Simulation summary

- 4H-SiC, beryllium on the silicon site, on the hexagonal site of Si, net spin 2 μB at charge 0 and 1 μB at charge -1: r2SCAN meta-GGA (remark: the spin is unsure; such values missed their lab check) effective phonon energy at charge 0, 0/-1 configuration coordinate 30 meV, reorganisation energy λ for q = -1, starting at the q = 0 equilibrium geometry 0.26 eV, Huang–Rhys factor S for relaxation in charge state -1 from the geometry of charge state 0 3.4, effective phonon energy at charge -1, 0/-1 configuration coordinate 64 meV, emission FWHM at 0 K for electron capture in charge state 0 0.37 eV
- monoclinic HfO2 in P2_1/c, aluminum on the hafnium site, net spin 2 μB at charge +1 and 1 μB at charge 0: DD-r²SCAN (remark: the same atoms are lower as another defect; such values missed their lab check) effective phonon energy at charge +1, +1/0 configuration coordinate 28 meV, reorganisation energy λ for q = 0, starting at the q = +1 equilibrium geometry 1.30 eV, Huang–Rhys factor S for relaxation in charge state 0 from the geometry of charge state +1 36, effective phonon energy at charge 0, +1/0 configuration coordinate 31 meV, emission FWHM at 0 K for electron capture in charge state +1 0.54 eV
- hexagonal GaN, fluorine interstitial defect, net spin 1 μB at charge 0 and 0 μB at charge -1: HISS (remark: one charge is never the lowest (negative U); such values missed their lab check) effective phonon energy at charge 0, 0/-1 configuration coordinate 21 meV, reorganisation energy λ for q = -1, starting at the q = 0 equilibrium geometry 2.04 eV, Huang–Rhys factor S for relaxation in charge state -1 from the geometry of charge state 0 48, effective phonon energy at charge -1, 0/-1 configuration coordinate 40 meV, emission FWHM at 0 K for electron capture in charge state 0 0.39 eV
- InGaZnO4 in P2/m, iridium on the gallium site, with its cations ordered, net spin 1 μB at charge +3 and 0 μB at charge +2: r2SCAN meta-GGA (remark: one charge would lose its carrier to a band; such values missed their lab check) effective phonon energy at charge +3, +3/+2 configuration coordinate 25 meV, reorganisation energy λ for q = +2, starting at the q = +3 equilibrium geometry 0.63 eV, Huang–Rhys factor S for relaxation in charge state +2 from the geometry of charge state +3 16, effective phonon energy at charge +2, +3/+2 configuration coordinate 30 meV, emission FWHM at 0 K for electron capture in charge state +3 0.42 eV
- diamond-cubic Ge, defect pair of a germanium vacancy and carbon at a substitutional site, net spin 0 μB at charge 0 and 1 μB at charge -1: DD-r²SCAN (remark: the spin is unsure; may be a broken-symmetry spin state; such values missed their lab check) effective phonon energy at charge 0, 0/-1 configuration coordinate 10 meV, reorganisation energy λ for q = -1, starting at the q = 0 equilibrium geometry 0.06 eV, Huang–Rhys factor S for relaxation in charge state -1 from the geometry of charge state 0 5.3, effective phonon energy at charge -1, 0/-1 configuration coordinate 12 meV
- beta-Si3N4, nitrogen interstitial, net spin 1 μB at charge -2 and 0 μB at charge -3, in a metastable form at charge -2: HSE06 hybrid DFT (remark: one charge is never the lowest (negative U); an unsure charge correction; such values missed their lab check) effective phonon energy at charge -2, -2/-3 configuration coordinate 51 meV, reorganisation energy λ for q = -3, starting at the q = -2 equilibrium geometry 0.97 eV, Huang–Rhys factor S for relaxation in charge state -3 from the geometry of charge state -2 15, effective phonon energy at charge -3, -2/-3 configuration coordinate 56 meV, emission FWHM at 0 K for electron capture in charge state -2 0.62 eV
- HfZrO4 in Pc, Cu on Hf's site, net spin 4 μB at charge +1 and 3 μB at charge 0: HSE06 hybrid DFT (remark: one charge is never the lowest (negative U); the same atoms are lower as another defect; the spin is unsure; such values missed their lab check) effective phonon energy at charge +1, +1/0 configuration coordinate 27 meV, reorganisation energy λ for q = 0, starting at the q = +1 equilibrium geometry 0.94 eV, Huang–Rhys factor S for relaxation in charge state 0 from the geometry of charge state +1 27, effective phonon energy at charge 0, +1/0 configuration coordinate 28 meV, emission FWHM at 0 K for electron capture in charge state +1 0.46 eV
- β-Ga2O3 in C2/m, interstitial N, net spin 1 μB at charge +4 and 0 μB at charge +3: HSE06 hybrid DFT (remark: the same atoms are lower as another defect; such values missed their lab check) effective phonon energy at charge +4, +4/+3 configuration coordinate 37 meV, reorganisation energy λ for q = +3, starting at the q = +4 equilibrium geometry 2.04 eV, Huang–Rhys factor S for relaxation in charge state +3 from the geometry of charge state +4 41, effective phonon energy at charge +3, +4/+3 configuration coordinate 47 meV, emission FWHM at 0 K for electron capture in charge state +4 0.68 eV